First-principles data

Task: estimate the ωB97M-V/C-PCM//B3LYP-D4 result for H<sub>3</sub>O⁺-assisted hydrolysis of Ti(OH)F<sub>2</sub>–OTi(OH)<sub>3</sub> (a cluster mimicking TiO<sub>2</sub>) at the Ti–O bond in water (1 M etchant, +3 explicit H2O, hydrolytic cleavage) (remark: this method missed its lab check; includes the metal's uptake of water; the metal may hold too few waters; forms with a further bridge, which can be much lower, were left out).
Answer: complexation free energy at 25 °C (reactant complex minus separated reactants) -51.2 kJ/mol, transition-state Gibbs energy with respect to the separated reactants (Ti–O scission, 25 °C) 0.8 kJ/mol and free energy of the product complex with respect to the isolated reactants at 25 °C -7.7 kJ/mol

Task: estimate the harmonic transition-state theory on rev-vdW-DF2 result for the reaction AlH(CH3)2I* → Al(CH3)2I* + H* on Al/Cu-terminated θ-CuAl2(101) (remark: this method missed its lab check on barriers; a bond is so stretched that an adsorbate may be little more than its pieces; the barrier may be far too high, as the path may not begin at the reactant's lowest pose; the path may not begin at the reactant's pose; no saddle was found on the path).
Answer: log10 of the forward rate constant in s⁻¹ at 200 °C 9.6, log10 of the forward rate constant in s⁻¹ at 300 °C 10.3 and log10 of the forward rate constant in s⁻¹ at 400 °C 10.9

Task: estimate the HSE06 result for a nearest-neighbor Ga<sub>As</sub>–H<sub>i</sub> pair in GaAs (ground-state configuration in each charge state).
Answer: defect level E(0/-1) − E<sub>v</sub>, hydrostatic strain with ΔV/V₀ = -1.5% 0.450 eV, defect level E(0/-1) − E<sub>v</sub>, hydrostatic strain with ΔV/V₀ = +1.5% 0.455 eV, (0/-1) transition level above the valence band maximum under -2% biaxial (001) in-plane strain, for the lowest-energy orientation 0.399 eV, (0/-1) transition level above the valence band maximum under +2% biaxial (001) in-plane strain, for the lowest-energy orientation 0.331 eV, CTL (0/-1) from the valence band edge at -1% strain, [110] uniaxial loading, most favourable orientation 0.420 eV and CTL (0/-1) from the valence band edge at +1% strain, [110] uniaxial loading, most favourable orientation 0.439 eV

Q: What does r2SCAN+rVV10 give for N-covered Ru(10-10) at a coverage of 8.7 N atoms/nm², starting from the clean surface (surface unit cell of 0.92 nm²) (remark: from a provisional projection; r2SCAN+rVV10's magnetism here may be an artefact)?
A: The baseline mean ICOHP per surviving Ru–Ru back bond, prior to modification, surface Ru that goes on to bond 1 added N is -1.56 eV and the mean ICOHP of remaining ruthenium–ruthenium back bonds after the modification at surface Ru attached to 1 added N is -1.41 eV.

Task: estimate the HSE06 result for interstitial B near the interface of HfO2/SiO2 on Si(001) (model 2) (0.0 Å into the amorphous SiO2 from interface 3, the second interface of SiO2 with HfO2, bonded to 2 O at charge +3, bonded to 2 Hf + 1 O at charge -1) (remark: one site in one model; one charge is only metastable; includes a wider rearrangement of the stack; the defect moves or rebonds away from this site; not converged with the cell's size; its depth differs with its charge; this method missed its lab check; includes rebonding).
Answer: ε<sub>vert</sub>(+2→+1) − E<sub>V</sub>(Si) 1.70 eV, lattice relaxation energy following the vertical +2 → +1 transition 3.42 eV and 1D configuration coordinate offset ΔQ, charge states +2/+1 25.0 amu^½ Å

Task: estimate the r2SCAN+rVV10 result for a C atom (bonded to H and 2 C; one of 2 alike) of intact adsorbed (1,5-cyclooctadiene)(ethylcyclopentadienyl)iridium on bare Ir(111) (coverage 0.63 per nm²) (remark: partly dissociated, with a bond stretched by over 18%).
Answer: bond length d(C-H) 1.08 Å, minimum bond distance r<sub>min</sub>(C–C) 1.37 Å, largest bonded C–C distance 1.43 Å and Δz above the uppermost heavy atom of the adsorbate-free surface 5.2 Å

Q: What does LC-ωPBE give for a Si dangling bond (back-bonded to two Ge and one O) near the HfO<sub>2</sub>/SiO<sub>2</sub>/Si<sub>0.75</sub>Ge<sub>0.25</sub>(001) interface with Si<sub>0.75</sub>Ge<sub>0.25</sub> strained to Si (0.4 Å into the Si0.75Ge0.25 from interface 4, the lower (001) face of Si0.75Ge0.25 against SiO2, total charge 0, reaction: Si• + H2 → Si-H + H) (remark: one path at one site in one model; the same calculation in HSE06 missed its lab check)?
A: The E(separated products) − E(separated reactants) is 0.76 eV.

Task: estimate the ωB97X-D3(BJ) result for the gas-phase ligand exchange Rh(hfac)(CO)2 + Zn(C2H5)2 → Rh(C2H5)(CO)2 + Zn(C2H5)(hfac) (hfac: hexafluoroacetylacetonate).
Answer: new Rh–C bond length in the first product 2.05 Å, first-product Mayer bond order for the newly created Rh–C bond 0.75, Hirshfeld partial charge on the Rh atom of the first product 0.14 e, new Zn–O bond length in the second product 1.98 Å, Zn-O Mayer BO (bond formed, product 2) 0.92 and Hirshfeld (stockholder) charge on the second product's Zn atom 0.54 e

Q: What does r2SCAN+rVV10 give for the etch step (*N)2(*NH)Si(SH) + HCl(g) → (*N)2(*NH)SiCl + H2S(g) (HCl replacing SH) on β-Si<sub>3</sub>N<sub>4</sub>(0001) with surface group densities of 6.0 nm⁻² for NH<sub>2</sub> and 6.0 nm⁻² for NH (1.50 nm² supercell) (remark: the saddle may be that of another motion; charges from the smooth valence density)?
A: The net Bader charge on the Si atom involved in the reaction at the transition state is 2.93 e, the net Bader charge on the S atom involved in the reaction at the transition state is -0.19 e, the net Bader charge on the Cl atom involved in the reaction at the transition state is -0.75 e and the net Bader charge on the H atom involved in the reaction at the transition state is 0.20 e.

Task: estimate the r2SCAN+rVV10 on rev-vdW-DF2 geometries result for an ordered monolayer of the carboxylic acid C9H18O2 (R-COOH → RCOO* + H*, R = octyl, H* on a surface anion) on adsorbate-free rutile-type GeO<sub>2</sub>(110) (surface density 4.2 molecules per nm², 3 in each cell) (remark: this kind of calculation missed its lab check; sensitive to the slab's thickness; such changes were mostly too negative; protons moved, so the layer isn't quite the equation's product).
Answer: surface-dipole contribution to the work function change on coating (vacuum-level step, no band bending) -2.55 eV

Task: estimate the RPBE//rev-vdW-DF2 result for the dissociation of adsorbed AlCl3 into adsorbed AlCl2 and Cl on CH2CHCH2-precovered Al/Ir-terminated IrAl(110) (2.9 CH2CHCH2/nm²) (cell cross-section 1.02 nm^2) (remark: the saddle has no imaginary mode on a rigid slab).
Answer: forward activation barrier from the adsorbed reactant 0.59 eV and TS energy vs. gas-phase reactant -0.41 eV

Q: What does harmonic transition-state theory on rev-vdW-DF2 give for MoI<sub>4</sub>* + SiH<sub>3</sub>* → MoI<sub>3</sub>* + SiH<sub>3</sub>I* on Mo/Si-terminated t-MoSi<sub>2</sub>(110) (remark: this method missed its lab check on barriers)?
A: The common logarithm of the rate constant of the forward reaction in s⁻¹ per site, at 200 °C and unit coverages is 7.2, the common logarithm of the rate constant of the forward reaction in s⁻¹ per site, at 300 °C and unit coverages is 8.2, the common logarithm of the rate constant of the forward reaction in s⁻¹ per site, at 400 °C and unit coverages is 8.8 and the log10 of the reverse rate coefficient in s⁻¹ per surface site at 300 °C, for unit coverages of the reacting species is 10.6.

Task: estimate the RPBE//rev-vdW-DF2 result for MoCp2Cl2 adsorbed on Mo(110) precovered with 9.1 CO per nm² (1.75 nm² surface supercell) (remark: the same calculation in rev-vdW-DF2 missed its lab check on clean surfaces; an adsorbed state may be short-lived; it may split as it lands; it binds differently on the clean surface).
Answer: shift in adsorption energy vs. the clean surface (positive if weaker) 1.54 eV

Q: What does B3LYP-D4/C-PCM give for the first transition state in the aqueous cleavage of the Si-O bond of Si(OH)3-OB(OH)3⁻ (a cluster model of borosilicate glass) by HO2⁻ (keeping its O-O bond) (3 further explicit waters, etchant at 1 mol/L, associative path; at this point: Si-O forms) (remark: continuum solvation is poor at so high a charge)?
A: The silicon–oxygen separation along the bond to the leaving group is 1.634 Å, the imaginary frequency magnitude is 200 1/cm, the forming Si–O bond distance is 2.307 Å and the attack angle relative to the bond to the leaving group is 81 °.

Q: What does G0W0 from r2SCAN + r2SCAN relaxation energies give for As on Se's site in MgZn3Se4 in P-43m (an ordered alloy) (remark: a charge may not be stable; the host's gap may be too narrow; not converged with the cell's size; not checked against measurements)?
A: The (2+/1+) thermodynamic transition level above the valence band edge is 0.10 eV and the (1+/0) thermodynamic transition level above the valence band edge is 0.63 eV.

Task: estimate the TASK result for substitutional La on an Hf site near the amorphous HfO<sub>2</sub>/amorphous InGaZn<sub>4</sub>O<sub>7</sub> interface (5-coordinated site (all O) in amorphous HfO<sub>2</sub>, 0.8 Å away from interface 1) (remark: one site in one model; shallow levels aren't counted).
Answer: stable charge state q at E<sub>F</sub> = E<sub>V</sub> (amorphous InGaZn<sub>4</sub>O<sub>7</sub>) 1 e and stable charge state at the CBM of amorphous InGaZn<sub>4</sub>O<sub>7</sub> -1 e

Task: estimate the RPBE on rescaled r2SCAN geometries result for an additional F atom in a-W<sub>64</sub>B<sub>20</sub>N<sub>16</sub> (no ZPVE, mean of per-cell values) (remark: not checked against measurements; one hop may have a higher saddle; a cell of the glass isn't fully settled; the settled glass's own saddles weren't calculated, which makes the barrier unsure; an unconverged hop may be higher; leaves out a cell with no converged saddle; for H in metallic glasses such barriers are mostly above the measured ones; a learned potential made the glass).
Answer: activation energy of permeability (per atom, from F<sub>2</sub> gas) 1.01 eV

Task: estimate the r2SCAN result for an O atom (bonded to 3 In; to 3 In and 1 Ga without the defect; 2.65 Å from the defect) at an O vacancy (charge +2; the missing O was bonded to 4 In; nearest metals In at 2.3 Å, In at 2.4 Å, In at 2.6 Å, In at 2.7 Å and Ga at 3.3 Å) in a-In–Ga–Zn–O with cation ratio In:Ga:Zn = 3:2:1 (remark: such values missed their lab check; a learned potential made the glass; the structure isn't a minimum in HSE06).
Answer: ¹⁷O quadrupole coupling constant (C_Q) 3.28 MHz and η<sub>Q</sub> 0.21

Q: What does HSE06 on r2SCAN geometries give for an O atom (bonded to 4 Zn; 3.79 Å from the defect) at an O vacancy (charge 0; the missing O was bonded to 1 In and 3 Zn; nearest metals Zn at 1.6 Å, In at 1.6 Å, Zn at 2.2 Å, Zn at 2.8 Å and In at 3.3 Å) in a-In-Zn-O (cation ratio In:Zn = 1:2) (remark: such values missed their lab check; a learned potential made the glass; it may ionize in a larger cell)?
A: The ¹⁷O quadrupole coupling constant (C_Q) is 1.91 MHz.

Q: What does HSE06-D3(BJ) give for the band of the Si-O stretch of OH bonded to Si (mixed with the motion of the slab's own bonds; the lower in wavenumber of 2 such; 2 modes per cell) at the reacting site after the step O-SiMe3* + SiCl4 → O-SiCl3* + SiMe3Cl (earlier: SiMe3(NMe2) binds at O-H and loses NMe2 as HNMe2) on α-cristobalite SiO<sub>2</sub>(101) surface with 4.9 single silanol groups per nm² (1.6 nm² supercell) (remark: not checked against measurements; the product may have lower forms)?
A: The IR intensity per cell with the field normal to the surface is 67 km/mol.

Task: estimate the HSE06 ΔSCF result for an Al atom (bonded to 4 O at 1.74 to 2.15 Å and 1 S at 2.35 Å; bonded to the added S; 3.3 Å into the amorphous Al2O3 from the interface) at an O vacancy with added S (charge +2; 5.6 Å into the amorphous Al2O3 from the interface) in a stack of amorphous Al<sub>2</sub>O<sub>3</sub> film on amorphous InGaZnO<sub>4</sub> (remark: atoms' shifts narrowly missed their lab check; one small model of the interface; includes a wider rearrangement of the stack; the frozen core made Al's shifts 12% off in test molecules).
Answer: Al 2p binding energy shift relative to the average inside the defect-free amorphous Al<sub>2</sub>O<sub>3</sub> 0.89 eV

Task: estimate the r2SCAN result for Cd on In's site next to P on In's site in zinc-blende InP in F-43m (charge +1, Cs symmetry, local vibrational mode: the 3rd highest of 9 found about its light atoms) (remark: further local modes may be missing).
Answer: fraction of the mode's kinetic energy localized on the defect's P atom 0.59, highest proportion of the mode's vibrational kinetic energy localised on any one of the 3 P neighbours 2.27 Å from the P of the defect 0.12, weight in the mode's kinetic energy distribution (KED) of a single P at 2.27 Å from the defect P, 2nd highest of 3 such atoms 0.11, fraction of the mode's kinetic energy on one P atom 2.23 Å from the defect P atom 0.05, mode kinetic energy fraction on the 3rd largest contributor of the 3 P neighbours 2.27 Å from the defect's P 0.04 and displacement angle θ relative to ⟨110⟩ (defect P) 5 °

Q: What does PBE0-D3(BJ)/SMD//B3LYP-D4 give for H<sub>3</sub>PO<sub>4</sub>-promoted Si–N hydrolysis of the silicon nitride model cluster Si(OH)<sub>3</sub>-NHSiF<sub>3</sub> in water (explicit solvation by 3 further H2O, 1 mol dm⁻³ etchant, by an associative mechanism) (remark: this method missed its lab check; ωB97M-V's Si-N barriers are far below those from measured etch rates)?
A: The largest free energy barrier at 25 °C measured from the reactants or any preceding minimum is 71.5 kJ/mol and the common logarithm of the transition-state theory (TST) rate per bond per second in 1 molar etchant at 25 °C is 0.3.

Q: What does r2SCAN give for a nearest-neighbor O<sub>As</sub>–V<sub>Al</sub> pair in AlAs (charge -2, C3v symmetry, local vibrational mode: the 4th highest of 4, 2-fold degenerate, in a phonon gap)?
A: The fraction of the mode's kinetic energy on an Al atom 1.93 Å from the defect's O (largest fraction among 3 such atoms) is 0.16, the fraction of the mode's kinetic energy on an Al atom 1.93 Å from the defect's O (2nd largest fraction among 3 such atoms) is 0.16, the proportion of the vibrational mode's kinetic energy carried by an Al neighbour 1.93 Å away from the O of the defect (3rd greatest share of 3 such neighbours) is 0.15, the fraction of the mode's kinetic energy localized on the defect's O atom is 0.13, the fraction of the mode's kinetic energy on a nearby As atom (largest contribution among 5 such atoms) is 0.05 and the fraction of the mode's kinetic energy on a nearby As atom (2nd largest contribution among 5 such atoms) is 0.04.

Task: estimate the HISS result for the oxygen vacancy (V_O) close to the interface of arsenic-terminated In<sub>0.5</sub>Ga<sub>0.5</sub>As(001) with Al<sub>2</sub>O<sub>3</sub> (2.1 Å into the amorphous Al2O3 from interface 2, the lower As-terminated (001) face of In0.5Ga0.5As against Al2O3, at a site bonded to 3 Al, Fermi level at the VBM of In0.5Ga0.5As, against O2 molecules) (remark: one site in one model; not checked against measurements).
Answer: E^f (q = 0) 6.21 eV

Q: What does PBEsol give for BP in F-43m (in shear on (111) along [11-2], other stresses relaxed)?
A: The true stress in shear at 1.4% strain is 2.04 GPa, the true stress in shear at 3.5% strain is 4.95 GPa, the true stress in shear at 7% strain is 9.45 GPa, the true stress in shear at 10.5% strain is 13.3 GPa, the true stress in shear at 14% strain is 16.2 GPa and the true stress in shear at 17.5% strain is 18.5 GPa.

Task: estimate the LAK with a full core hole on r2SCAN geometries result for an O atom (neighbours In at 2.06 Å (which has 5 O), In at 2.11 Å (5 O), In at 2.15 Å (5 O)) in amorphous In-Ga-Zn oxide (In:Ga:Zn = 10:1:1) (defect-free, quenched sample 5, 1 eV broadening, energy scale calibrated to ZnO's measured peak) (remark: such values missed their lab check; a learned potential made the glass).
Answer: O K-edge onset energy (σ = 0.25 Mb) 530.96 eV, O K-edge absorption centroid position in the 528–548 eV window 538.36 eV, photon energy of the 1st of 2 absorption maxima at the oxygen K edge 533.5 eV and hν at the 2nd of 2 O K-edge absorption maxima 538.4 eV

Q: What does r2SCAN give for a V_As–2H complex near the Al<sub>2</sub>O<sub>3</sub>/Ga-terminated GaAs(001) interface (1.7 Å into GaAs from interface 1 (cation-terminated top (001) face of GaAs, in contact with Al<sub>2</sub>O<sub>3</sub>)) (remark: one site in one model; the defect moves or rebonds away from this site; not checked against measurements)?
A: The energy released on binding 2 free H atoms at constant charge -2 is 5.52 eV and the energy released on binding 2 free H atoms at constant charge -3 is 4.84 eV.

Q: What does rev-vdW-DF2//r2SCAN+rVV10 give for the reaction Hf(acnac)2* + 2 F* → Hf vacancy + HfF2(acnac)2(g) (acnac = 4-iminopent-2-en-2-olate) at a top Hf atom (originally bonded to 6 F; already out on the surface, 6.3 Å from its lattice site) on fluorinated monoclinic HfO2(-111), with 18.3 F per nm² (in a rebuilt form of the surface, 1.31 nm² cell) (remark: not checked against measurements; the surface has many rebuilt forms, and lower ones may exist; the surface is metastable, as it has a lower form)?
A: The E<sub>des</sub> of the etch product is 3.17 eV.

Q: What does HISS give for Cl_i defect in amorphous In-Ga oxide, cation ratio In:Ga = 1:2 (site-averaged) (remark: a learned potential made the glass; not checked against measurements; a lower hop is often missed; one hop doesn't show how mobile it is)?
A: The lowest E<sub>m</sub> for one Cl hop, q = -1 is 1.58 eV.

Q: What does r2SCAN+rVV10 on rev-vdW-DF2 geometries give for an ordered monolayer of C6H6O (R-OH → RO* + H*, R = phenyl, H* on a surface anion) on bare AlN(10-10) (4.32 molecules per nm², 2 per cell) (remark: this kind of calculation missed its lab check; such changes were mostly too negative)?
A: The surface-dipole contribution to the work function change on coating (vacuum-level step, no band bending) is -0.37 eV.

Task: estimate the r2SCAN on r2SCAN+rVV10 cells result for non-crystalline Zn<sub>2</sub>SiO<sub>4</sub> (remark: a learned potential made the glass).
Answer: computed bandgap including band-tail states 2.85 eV